Calculated properties

DFT-r2SCAN gives Y3Mg3CuZn2 in P-62m, #189 a mean Bader atomic volume of yttrium of 18.7 Å³, a mean Bader atomic volume of magnesium of 9.4 Å³, a mean Bader atomic volume of copper of 40.9 Å³ and a mean Bader atomic volume of zinc of 37.3 Å³.

DFT-r2SCAN predicts that Ti2FeCu in Fm-3m, #225 has a wavelength of the reflectance dip of 610 nm and a minimum reflectance of the dip of 43 %.

DFT-r2SCAN gives LiSr3BiO6 in C2/c an absolute value of eQV_zz/h at the bismuth nucleus of 17.8 MHz and a highest zero-field quadrupole resonance frequency of the Bi nuclei of 2.90 MHz.

DFT-r2SCAN gives ZrTi2Ni in Cmcm, #63 a theoretical bandgap energy of 0.0 eV.

DFT-HSE06 predicts that IrMoO6 in P21/c, #14 has a theoretical bandgap energy of 0.0 eV.

DFT-r2SCAN gives BaAg3In4 in P4/mmm a Drude plasma energy ħΩ_p of 5.60 eV, an RMS Fermi velocity of 8.39 ×10⁵ m/s, a product of resistivity and mean free path of 13.9 ×10⁻¹⁶ Ω m², a minimum plasma energy ħω_p of 3.71 eV, a ħω_p (max) of 6.34 eV and a best-axis ρλ of 11.0 ×10⁻¹⁶ Ω m².

DFT-HSE06 predicts that Ba2LaNbO6 in R-3, #148 has a theoretical min. direct gap of 4.71 eV and a theoretical Eg^SOC of 4.68 eV.

r²SCAN+rVV10 gives CaFeP in P4/nmm a D(EF) of 0.11 per eV per atom.

DFT-r2SCAN gives Sc4NTe3 in Cmmm, #65 a shortest Sc–N bond length of 2.19 Å and a shortest Sc–Te bond length of 2.85 Å.

DFT-r2SCAN gives Cu5Sn in C2/m a single-crystal elastic constant C11 of 196 GPa, a single-crystal elastic constant C12 of 129 GPa, a single-crystal elastic constant C13 of 98.9 GPa, a single-crystal elastic constant C22 of 158 GPa, a single-crystal elastic constant C23 of 125 GPa and a single-crystal elastic constant C33 of 171 GPa.

DFT-r2SCAN gives Ir5B4 in P63/mmc, #194 an atomic volume of 11 Å^3/atom.

DFT-HSE06 gives Rb3Li2MgF9 in P-3m1 a maximum absolute site-projected moment within F spheres of 0.49 μ_B.

r²SCAN+U predicts that Ni(SeO3)2 in P21/c, #14 has an atomic volume of 13 Å^3/atom.

DFT-r2SCAN gives LiTbW2O8 in P2/c, #13 a shortest W–O bond length of 1.77 Å, a shortest Li–O bond length of 2.07 Å and a shortest Tb–O bond length of 2.23 Å.

DFT-r2SCAN predicts that LaRhPb in P-62m, #189 has an ε″ (interband, 0.5 eV) of 44, an ε″ (interband, 0.75 eV) of 21, an ε″ (interband, 1 eV) of 20, an ε″ (interband, 1.25 eV) of 24, an ε″ (interband, 1.5 eV) of 25 and an ε″ (interband, 2 eV) of 20.

DFT-r2SCAN gives Sr2PdPtN2 in Pmmm, #47 a Sr 4d partial density of states at the Fermi level per eV per Sr atom of 0.16, a Pd 4d partial density of states at the Fermi level per eV per Pd atom of 0.56, a Pt 5d partial density of states at the Fermi level per eV per Pt atom of 0.32 and a N 2p partial density of states at the Fermi level per eV per N atom of 0.45.

DFT-r2SCAN predicts that Rb2LaF6 in P-62m, #189 has a shortest La–F bond length of 2.42 Å and a shortest Rb–F bond length of 2.77 Å.

DFT-r2SCAN gives MgHfAu6 in C2/m, #12 an interband ε2 averaged over 800–2500 nm of 43.

DFT-r2SCAN predicts that Mg5Ag6Sn in Cmmm, #65 has an ε″ (interband, 3 eV) of 8.0 and an ε″ (interband, 5 eV) of 2.0.

DFT-r2SCAN gives Ni3Cu2Si2 in R-3m, #166 a R(450 nm) of 44 %, a R(550 nm) of 51 %, a R(633 nm) of 50 % and a R(650 nm) of 52 %.

DFT-r2SCAN predicts that Mg2ZnCrN4 in I-42m, #121 has a K0 of 146 GPa.

DFT-r2SCAN gives Mg5Au in Cmmm, #65 an ε″ (interband, 0.5 eV) of 84, an ε″ (interband, 0.75 eV) of 71, an ε″ (interband, 1 eV) of 41, an ε″ (interband, 1.25 eV) of 31, an ε″ (interband, 1.5 eV) of 32 and an ε″ (interband, 2 eV) of 20.

r²SCAN+rVV10 predicts that La4Bi2N in I4/mmm, #139 has a Drude plasma energy ħΩ_p of 2.70 eV, an RMS Fermi velocity of 3.87 ×10⁵ m/s, a product of resistivity and mean free path of 28.6 ×10⁻¹⁶ Ω m², a minimum plasma energy ħω_p of 2.12 eV, a ħω_p (max) of 2.94 eV and a best-axis ρλ of 25.1 ×10⁻¹⁶ Ω m².

DFT-HSE06 gives CsSnPS4 in Pnma, #62 a theoretical bandgap energy of 2.6 eV.